Calculated properties

[HSE06] zinc-blende ZnSe [F-43m], Sb on Zn's site, charge +1 (remark: from a small supercell, whose images affect the defect strongly): on-site IFC of Sb (isotropic) = 8.0 eV/Å²
[RPBE] O at the Σ3 (112)[1-10] symmetric tilt grain boundary in fcc Ir, 1.38 solute atoms per nm² (remark: the same calculation in r2SCAN missed its lab check): impurity segregation energy at its preferred segregation site, relative to its preferred site in bulk iridium (negative if bound) = -0.58 eV
[PBEsol on HSE06 geometries] ordered Hf₀.₅Zr₀.₅O₂ [Pc, No. 7], Sc substituting for Hf neighboring Ga substituting for Hf, polar orthorhombic phase, Hf and Zr in alternate (001) planes, charge -1, spin 1/2, about C1 symmetry, nucleus: Sc with 7 O at 2.05 to 2.41 Å, part of the defect, 2.41 Å from the atom with the most spin (remark: not checked against measurements; this charge is never the stable one; the sign means little, as η is near 1): eQV_zz/h at the ⁴⁵Sc nucleus = 14.4 MHz
[scalar-relativistic PBE0] an isolated pair of neutral Os and Hg atoms, lowest electronic state found, classical scattering by the repulsive part of the potential, by centre-of-mass energy (remark: not checked against measurements): momentum-transfer cross section at 100 eV = 5.81 Å², momentum-transfer cross section at 300 eV = 3.83 Å², momentum-transfer cross section at 1000 eV = 2.28 Å², momentum-transfer cross section at 3000 eV = 1.34 Å²
[BEEF-vdW on rev-vdW-DF2 geometries] unpassivated (110) face of rutile-structured TiO₂, ordered monolayer of the thiol C11H24OS (R-SH → RS* + H*, R = 11-hydroxyundecyl, H* on a surface anion), 2.61 molecules/nm², 1 per cell (remark: not checked against measurements; sensitive to the slab's thickness): grafting energy per molecule from the vapour onto the ungrafted surface (favourable when negative) = -1.13 eV
[HISS] C vacancy near the SiO₂/4H-SiC(1-100) interface, on the 4H-SiC side, 2.1 Å from interface 2, site with 4 Si nearest neighbors (remark: one site in one model; the defect moves or rebonds away from this site; the same calculation in HSE06 missed its lab check): spacing of the (q/q−1) and (q+1/q) charge transition levels, U_eff = ε(q/q−1) − ε(q+1/q), at q = +1 = 0.75 eV, spacing of the (q/q−1) and (q+1/q) charge transition levels, U_eff = ε(q/q−1) − ε(q+1/q), at q = 0 = 0.25 eV
[PBEsol] β-Si₃N₄(0001) with 6.0 NH₂/nm² and 6.0 NH/nm², band of the rock of CH3 bonded to Si (mixed with the Si-N stretch of NH2 bonded to Si; the highest in wavenumber of 3 such; 3 modes per cell) at the reacting site after the step N-H* + SiMe3Cl → N-SiMe3* + HCl, cell area 1.5 nm² (remark: not checked against measurements; the product may have lower forms; rough, from few k-points): total in-plane IR intensity per cell (both components added) = 310 km/mol
[r²SCAN on HSE06 geometries] rutile tin dioxide, Ca substituting for Sn, net charge -1, electron spin 1/2, roughly Cs local symmetry: spin population summed over all Ca atoms = -0.01 electrons, spin population summed over all O atoms = 1.03 electrons, spin population summed over all Sn atoms = -0.02 electrons
[HSE06 ΔSCF on r²SCAN+rVV10 geometries] (0001)-oriented crystalline SiO₂ (α-quartz) with 9.7 geminal surface hydroxyls per nm², surface O atom (bonded to Si, and to In of the adsorbate; accepting an H bond from O; level with the adsorbate-free surface's top heavy atom) beside the adsorbed product of the step O-H* + InMe3 → O-InMe2* + CH4, θ = 0.70 nm⁻² (remark: its lab check passed, but had no case like this; the product may have lower forms): O 1s binding energy (referenced to the vacuum level of the adsorbate-free surface, calibrated to one measured line) = 536.25 eV, O 1s chemical shift referenced to the substrate's own O 1s line = -1.73 eV
[r²SCAN+rVV10] amorphous GeSe2, reaction Se-Se + HBr → Se-Br + H-Se of one molecule with one Se-Se bond, at one 2.36 Å bond picked as typical, with the attacked Se bonded to 1 Ge and 1 Se, and the leaving Se to 1 Se and 1 Ge at an angle of 101° to the bond, before the molecule comes (remark: a learned potential made the glass): Bader charge on Se at the site of attack = -0.23 e, partial charge (Bader) on the leaving Se = -0.23 e
[HSE06 on r²SCAN geometries] amorphous In-Ga oxide (In:Ga = 1:5), Ga atom (bonded to 5 O; 3.65 Å from the defect) at an O vacancy holding one H (charge +1; as H on metal; the missing O was bonded to 3 Ga; nearest metals Ga at 1.5 Å, Ga at 1.9 Å, Ga at 3.4 Å, Ga at 3.6 Å and Ga at 3.6 Å) (remark: such values missed their lab check; a learned potential made the glass; includes a lasting rearrangement of the glass): ⁷¹Ga C_Q = 18.0 MHz
[r²SCAN+rVV10] (Sc, W) co-doped TiO₂ in the α-PbO₂ structure (2 Sc and 1 W on Ti sites per 16 f.u.), minimum-energy configuration among those examined, at zero applied stress (remark: this method missed its lab check; the rutile cell can't hold a distortion that may lower it; these methods wrongly put other TiO2 phases below rutile; the α-PbO2-type cell's phonons weren't tested): total energy with respect to the rutile phase = -34.8 meV per formula unit
[PBE0-D3(BJ)//ωB97X-D3(BJ)] reactant adduct in the vapor-phase protolysis step Sn(CH₃O)₂(CH₃)₂ + CH₃OH → Sn(CH₃O)₃(CH₃) + CH₄, S = 0 (remark: not checked against measurements): H(298 K) − ΣH(free reactants, 298 K) = -36.2 kJ/mol
[HSE06] O interstitial near where Al₂SiO₅ meets the (0001) face of GaN, 3.1 Å into the amorphous Al2SiO5 from interface 2, the N face, (000-1), of GaN against Al2SiO5, bonded to 1 Al + 1 O at charge +1, bonded to 1 Al + 1 Si at charge -2 (remark: one site in one model; includes a wider rearrangement of the stack; the defect moves or rebonds away from this site; this method missed its lab check; includes rebonding): total mass-weighted displacement, 0/-2 = 21.0 amu^½ Å
[r²SCAN ΔSCF on HSE06 geometries] amorphous HfO₂ film on amorphous InGaZn₄O₇, Zn atom (bonded to 3 O at 1.97 to 2.06 Å and 1 Zn at 2.79 Å; 1.8 Å from the defect's centre; 5.6 Å into the amorphous InGaZn4O7 from the interface) at an O vacancy (charge 0; 5.5 Å into the amorphous InGaZn4O7 from the interface) in a stack (remark: atoms' shifts narrowly missed their lab check; one small model of the interface): Zn 2p core-level shift with respect to the mean binding energy in the interior of a-InGaZn₄O₇ without the defect = -0.13 eV
[r²SCAN with half a core hole] amorphous In-Zn oxide (In:Zn = 5:1), O atom (neighbours In at 2.19 Å (which has 5 O), In at 2.21 Å (5 O), In at 2.23 Å (6 O), In at 2.34 Å (5 O)), defect-free, quenched sample 4, 1 eV broadening, energy scale calibrated to ZnO's measured peak (remark: such values missed their lab check; a learned potential made the glass): O K-edge absorption onset at a cross section of 0.25 Mb = 531.08 eV, intensity-weighted mean energy of the O K-edge absorption (528–548 eV) = 538.13 eV, O K-edge XAS peak position (1st of 3 peaks) = 532.8 eV, absorption peak position E_peak at the O K edge (peak 2 of 3) = 536.9 eV, E_peak (O K-edge absorption, peak 3 of 3) = 540.5 eV
[TASK] nitrogen substituting for oxygen together with added hydrogen near the amorphous Al₂O₃/amorphous In₃GaZn₂O₈ interface, d_int = 6.9 Å (in a-In₃GaZn₂O₈, from interface #1) (remark: one site in one model; a metastable level in HSE06; the glass itself may hold the carrier; includes a wider rearrangement of the stack; its depth differs with its charge; the same calculation in HSE06 missed its lab check): +3/+2 trap level above the valence band edge of amorphous In₃GaZn₂O₈ = 0.57 eV
[r²SCAN+rVV10] MoCl₅(ads) on clean Ti(0001), molecularly adsorbed at 0.84 per nm² (remark: the slab's magnetism is unchecked; the slab's magnetism is probably much exaggerated; at best metastable, as a reacted form is lower in r2SCAN+rVV10): shortest bond length between an Mo atom of the adsorbate and an Ti atom of the surface = 2.55 Å, shortest bond length between an Cl atom of the adsorbate and an Ti atom of the surface = 2.48 Å, largest-magnitude change in Mo-Cl bond length on adsorption (signed) = 0.253 Å
[optB88-vdW//rev-vdW-DF2] Ni(CO)₄ adsorbed on Ni-terminated δ-Ni₂Si(100) (axes b < a < c) precovered with 3.8 Cl per nm², surface cell area 1.05 nm² (remark: the same calculation in rev-vdW-DF2 missed its lab check on clean surfaces; the layer rearranges into a higher form than its reference, and a lower one may exist; it may split as it lands; an adsorbed state may be short-lived): E_ads − E_ads(clean surface), positive if weaker = 0.08 eV
[r²SCAN+rVV10] isolated Y atom on substrate-free single-layer h-BN with a 21.8° misorientation tilt boundary of pentagons and heptagons having homonuclear N-N bonds (remark: not checked against measurements; a trap on the path costs more to leave; from below, a trap on the path costs more to leave; the highest hop lies on one face, not in the crossing): energy barrier for penetration through the sheet from above, measured from the landing site = 0.38 eV, penetration barrier from below, relative to the landing site = 0.62 eV
[HISS] m-zirconia, Se substituting for O, O site in a shell of 4 Zr, mean radius 2.21 Å, charge states +5 and +4 with net moments of 1 μB and 0 μB respectively (remark: it has rearranged away from the named sites; one charge is never the lowest (negative U); an unsure charge correction; such values missed their lab check): vertical emission energy for recombination of a conduction band electron with the defect in charge state +5 = 4.46 eV
[PBE0-D3(BJ)/SMD//B3LYP-D4] the aqueous cleavage of the Si-H bond of SiH(GeH3)(OH)-H (a cluster model of SiGe) by HF2⁻, 3 further explicit waters, etchant at 1 mol/L, associative path (remark: this method missed its lab check): ΔG(separated reactants → reactant complex) at 25 °C = 18.3 kJ/mol, G_rel of the 1st TS (forming Si–F bond, 25 °C, zero at separated reactants) = 59.0 kJ/mol, ΔG(INT) vs. separated reactants (adduct, 25 °C) = 33.0 kJ/mol, free energy of the second transition state (Si–H bond breaking and hydrogen transfer) with respect to the isolated reactants at 25 °C = 52.1 kJ/mol, free energy of the product complex with respect to the isolated reactants at 25 °C = -69.7 kJ/mol
[r²SCAN on HSE06 geometries] cubic diamond (carbon), substitutional Ga impurity, charge +1, spin 1, about C3v symmetry, nucleus: C with 4 C at 1.49 to 1.56 Å, 1.49 Å from the atom with the most spin, mean of 3 alike (remark: probably depends on the cell's size; in a test radical the isotropic part was over 25% off the all-electron value): ¹³C Fermi contact term a = -3.80 MHz, ¹³C anisotropic hyperfine parameter b (A∥ = a + 2b) = 1.04 MHz
[HSE06 (relaxed in HSE06) + transition-state theory with r²SCAN prefactors] H_i in a-In-Si-O (In:Si = 5:1), 155-atom supercell, sample 1 (remark: a learned potential made the glass; the activation energy is too high, to judge by measurements on In-Ga-Zn oxides): log₁₀(D / cm² s⁻¹) in charge state +1 at 100 °C = -17.2, log₁₀(D / cm² s⁻¹) in charge state +1 at 200 °C = -14.0, log₁₀(D / cm² s⁻¹) in charge state +1 at 300 °C = -11.9, log₁₀(D / cm² s⁻¹) in charge state +1 at 400 °C = -10.5
[r²SCAN on HSE06 geometries] ferroelectric orthorhombic hafnium oxide, interstitial H neighboring Sc substituting for Hf, charge -1, spin 1/2, about C1 symmetry, nucleus: Hf with 7 O at 2.05 to 2.30 Å and 1 H at 2.32 Å, 2.32 Å from the atom with the most spin (remark: this charge is never the stable one; the electron may be partly the host's own): Voronoi spin population of the atom = 0.093 electrons
[PBEsol at r²SCAN's lattice] 4H-silicon carbide [P6₃mc, No. 186], Sc substituting for Si neighboring P substituting for Si, 4H polytype, charge 0, C1 symmetry, local vibrational mode: the only one, mostly of atoms other than the defect's P, in a phonon gap (remark: its lab check passed, but had no case like this): harmonic wavenumber = 675 1/cm
[rev-vdW-DF2] the reaction SiH3Cl* → SiH2Cl* + H* on Si-terminated C54-TiSi2(111) precovered with 4.4 CH3CH(CH3)O per nm², 1.36 nm² cell (remark: this method missed its lab check on clean surfaces' barriers; the surface itself rearranges; the layer rearranges into a higher form than its reference, and a lower one may exist; the layer has a lower arrangement that the search missed; counts from the reactant's rearranged layer; the top may be too high, as its layer is in a higher form than the reactant's; the search may have missed a lower arrangement of the layer): transition-state energy relative to the separately adsorbed products = 0.31 eV
[harmonic transition-state theory on rev-vdW-DF2] the reaction HfH(NH)Cl* → Hf(NH)Cl* + H* on Hf/N-terminated HfN(100) (remark: this method missed its lab check on barriers): decadic logarithm of the forward rate coefficient in s⁻¹ at 200 °C = 4.0, decadic logarithm of the forward rate coefficient in s⁻¹ at 300 °C = 5.7, decadic logarithm of the forward rate coefficient in s⁻¹ at 400 °C = 6.8, common logarithm of the rate constant of the back reaction in s⁻¹ per site, at 300 °C and unit coverages = 9.2
[r²SCAN+rVV10] organosilicate glass (SiCOH) with CH2 as a quarter of its bridges (modelled as Si32C16O48H32), reaction Si-O + CH3OH → Si-OCH3 + H-O of one molecule with one Si-O bond, at one 1.62 Å bond picked as typical, with the attacked Si bonded to 3 O and 1 C, and the leaving O to 2 Si at an angle of 143° to the bond, before the molecule comes (remark: the glass is a bond-switching model): Bader charge on Si at the site of attack = 3.16 e, partial charge (Bader) on the leaving O = -1.65 e
[LDA] planar-constrained hexagonal h-AlN with 8.33% of the cations replaced by Zn and 8.33% by Ge, cell and ions relaxed to zero stress, single Al₄₀Zn₄Ge₄N₄₈ SQS cell (remark: not checked against measurements): relative energy (wurtzite phase = 0) = 235.8 meV per formula unit
[DD-r²SCAN] wurtzite zinc oxide [P6₃mc, No. 186], Mo substituting for Zn, net magnetization 0 μB (q = +4), 1 μB (q = +3) (remark: an unsure charge correction): offset ΔQ of the potential energy curve minima for charge states +4 and +3 = 3.50 amu^½ Å, largest single-atom relaxation between charge states +4 and +3 = 0.16 Å
[ωB97X-D3(BJ)] gas-phase insertion MoCp2Cl2 + SiF2 → Mo(SiClF2)Cp2Cl: length of the reacting Mo–Cl bond in the first reactant = 2.44 Å, Mo–Cl Mayer bond order in the first reactant (reacting bond) = 0.91, Hirshfeld atomic charge on molybdenum in reactant 1 = 0.50 e